First-principles data

[DFT-PBEsol] hydrogen diffusion along the Σ5 (310)[001] symmetric tilt grain boundary in fcc silver (remark: the same calculation in r2SCAN missed its lab check): energy of H in the substitutional position above its ground-state configuration there = 0.55 eV, energy difference between interstitial H and the most stable state of H there = 0.00 eV
[DFT-PBEsol] H migration along the Σ9 (221)[1-10] symmetrical tilt grain boundary in fcc Rh (remark: the same calculation in r2SCAN missed its lab check): energy of H in the substitutional position above its ground-state configuration there = 1.46 eV, energy difference between interstitial H and the most stable state of H there = 0.00 eV